Computed values

## MgMnV(PO₄)₂F₂ [P1̄, #2]
r2SCAN+U results
largest spin moment within a sphere: 4.16 μB

## CeMn4Al8 [I4/mmm]
r2SCAN results
largest spin moment within a sphere: 2.89 μB

## copper cobalt germanium sulfide (Cu₂CoGeS₄) [I4̄2m, #121]
r2SCAN results
largest spin moment within a sphere: 2.25 μB

## Ca₂CoSn₂ [C2/m, #12]
r2SCAN results
largest spin moment within a sphere: 1.80 μB

## AgMgF₆ [P3̄1c, #163]
r2SCAN results
largest spin moment within a sphere: 0.40 μB
mean spin splitting in the top 1 eV of filled states: 0.032 eV
mean spin splitting in the bottom 1 eV of empty states: 0.020 eV

## Y₂Co₂Si [C2/c, #15]
r2SCAN results
largest spin moment within a sphere: 0.99 μB
mean spin splitting in the top 1 eV of filled states: 0.103 eV
mean spin splitting in the bottom 1 eV of empty states: 0.089 eV
largest spin polarisation of a current: 26 %
best other order less best altermagnet: 4.2 meV per magnetic atom

## Mg3MnRh3 [R-3m]
r2SCAN results
largest spin moment within a sphere: 4.03 μB

## cubic LaCuO₃
r2SCAN results
largest spin moment within a sphere: 0.67 μB